Computed values

Crystal & Symmetry & Functional & Calculated VBM–CBM gap [eV] \\
\hline
Mo$_{2}$O$_{5}$ & C2/c & HSE06 & 1.17 \\
TiSc$_{2}$SrS$_{6}$ & P2$_{1}$2$_{1}$2$_{1}$ & r²SCAN & 1.28 \\
PbTlOF & P4/nmm & HSE06 & 2.04 \\
Mo$_{4}$MnCoNiB$_{7}$N$_{7}$S$_{8}$Cl$_{6}$ & P$\bar{3}$ & HSE06 & 1.50 \\
Cu$_{2}$Eu$_{3}$Se$_{4}$ & P$\bar{1}$ & HSE06 & 0.00 \\
WRuO$_{4}$ & P2/c & r²SCAN+rVV10 & 0.00 \\
Nb$_{2}$CeSb$_{4}$ & P4/mmm & r²SCAN+rVV10 & 0.00 \\
AlBBeO4 & Pnma & r²SCAN & 6.93 \\